* Co/Ag(2 ML)/Pt(111) (single adatom, pseudomorphic film): r2SCAN+rVV10 (remark: not checked against measurements; the slab's magnetism may be an artefact; the added element's arrangement is assumed) hopping barrier along the easiest diffusion direction 0.038 eV